Calculated properties

Crystal, Symmetry, Theory, Result
Co2Se3V, P2_1/m, r²SCAN, calculated density 5.49 g/cm³; E_hull (compound itself excluded from the hull) 62 meV/atom; cohesive energy of the solid 4.13 eV atom⁻¹; N(EF) 0.10 per eV per atom
Ag3Ge4La12MgS28, P3, r2SCANh, calculated density 4.77 g/cm³; E_hull (compound itself excluded from the hull) 39 meV/atom
RbAgHfTe3, P21/m, r2SCAN+rVV10, calculated density 6.57 g/cm³; E_hull (compound itself excluded from the hull) -17 meV/atom; cohesive energy of the solid 3.94 eV atom⁻¹
AsNbO5, P4/nmm, r²SCAN, calculated density 4.51 g/cm³; cohesive energy of the solid 5.46 eV atom⁻¹